At the HSE06 level, Si on Hf's site next to a vacancy of O in HfO2 (Pca21) (charge -3, spin 1/2, on the O site with 3 Hf at a mean 2.10 Å, about C1 symmetry, nucleus: O with 1 Si at 1.79 Å and 2 Hf at 2.08 to 2.11 Å, 1.79 Å from the atom with the most spin) (remark: the electron may be partly the host's own) shows a PAW-sphere p spin population of the atom of 0.015 electrons.